Simulation summary

Calculations on the reaction SiH2Cl2* → SiH2Cl* + Cl* on Si-terminated Mo3Si(110) precovered with 3.0 CO per nm² (1.35 nm² of surface per periodic cell) with rev-vdW-DF2 yield a Si-Cl distance in the transition state (breaking bond) of 2.73 Å, a magnitude of the transition state's imaginary frequency (rigid slab) of 82 cm-1, a net Bader charge on the adsorbate in the transition state of -0.82 e and a zero-point correction to the forward barrier of -0.03 eV.